Calculations on CO2 on unpassivated TiN(100) (coverage 0.86 per nm², intact) with rev-vdW-DF2 (remark: the same calculation in r2SCAN+rVV10 missed its lab check) yield an adsorption energy (negative if bound) of -0.88 eV.

With transition-state theory on r2SCAN+rVV10, we obtain for the etch step (*NH)(*O)2SiF + HF(g) + H2O(g) → (*NH)(*O)SiF2 + *OH + H2O(g) (HF breaking the Si-O back bond, with H2O as the proton's relay; NH in place of one of the site's O neighbours) on hydroxylated α-cristobalite SiO2(101) (4.9 OH/nm², single silanols) (1.63 nm² cell) (remark: this method missed its lab check on barriers; the products lie above the transition state) a log10 of the rate constant of crossing the barrier in s⁻¹ (from the adsorbed state, 25 °C) of -8.8, a log10 of the rate constant of crossing the barrier in s⁻¹ (from the adsorbed state, 250 °C) of -0.1 and a log10 of the rate constant of crossing the barrier in s⁻¹ (from the adsorbed state, 600 °C) of 4.5.

With harmonic transition-state theory on r2SCAN+rVV10//rev-vdW-DF2, we obtain for the reaction MoHCp2* → MoH(Cp)* + (Cp)* on Si-terminated Mo3Si(110) (remark: the same calculation in rev-vdW-DF2 missed its lab check on barriers) a log10 of the forward rate constant in s⁻¹ (200 °C) of 11.2, a log10 of the forward rate constant in s⁻¹ (300 °C) of 11.4, a log10 of the forward rate constant in s⁻¹ (400 °C) of 11.6 and a log10 of the backward rate constant in s⁻¹ (300 °C, per site at unit coverages) of 0.2.

With RPBE, we obtain for iridium (Fm-3m) (in tension along [110], other stresses relaxed) (remark: the same calculation in r2SCAN missed its lab check; in r2SCAN an instability sets in before the peak) an ideal tensile strength (first peak of the true stress) of 26.9 GPa.

With PBEsol ΔSCF on r2SCAN+rVV10 geometries, we obtain for a Cl atom (in C10H10ClHf; bonded to Hf, and to Hf of the surface) of the adsorbed product of the step O-H* + HfCp2Cl2 → O-Hf(C5H5)2Cl* + HCl on hydroxylated monoclinic HfO2(-111), with 2.3 terminal OH and 2.3 bridging OH per nm² (coverage 0.76 per nm²) (remark: not checked against measurements; the product may have lower forms) a core-level Cl 2p3/2 binding-energy shift (relative to Cl bonded to Hf in gaseous HfCp2Cl2) of -0.15 eV.

With r2SCAN+rVV10, we obtain for the reaction Si-H* + Hf(NMe2)4 → Si-NMe2* + HfH(NMe2)3 (Hf(NMe2)4 = tetrakis(dimethylamido)hafnium) on Si0.5Ge0.5(100)-(2×1), with one H on each dimer atom (1.22 nm² cell) (remark: not checked against measurements; one random arrangement of the alloy) a reaction energy (from the separated reactants to the separated products) of 0.38 eV.

Calculations on N substituting for O in ordered Hf0.5Zr0.5O2 (Pc) (an ordered alloy, in its lowest form at each charge) with HSE06 (remark: not checked against measurements) yield a lowest principal value of the elastic dipole (positive if it expands the crystal) (charge -1, Fermi level at the valence band top) of 0.1 eV, a middle principal value of the elastic dipole (positive if it expands the crystal) (charge -1, Fermi level at the valence band top) of 5.0 eV and a highest principal value of the elastic dipole (positive if it expands the crystal) (charge -1, Fermi level at the valence band top) of 5.8 eV.

With PBEsol + Boltzmann transport with a constant mean free path, we obtain for Na2Tl (C2221) (r2SCAN structure, axes a < c < b) (remark: the same calculation in r2SCAN missed its lab check) an ordinary weak-field Hall coefficient at 295 K (negative if electron-like) (field along a) of 34.1 ×10⁻¹⁰ m³/C, an ordinary weak-field Hall coefficient at 295 K (negative if electron-like) (field along b) of -70.1 ×10⁻¹⁰ m³/C, an ordinary weak-field Hall coefficient at 295 K (negative if electron-like) (field along c) of -70.2 ×10⁻¹⁰ m³/C and an ordinary weak-field Hall coefficient at 295 K (negative if electron-like) (averaged over directions) of -35.4 ×10⁻¹⁰ m³/C.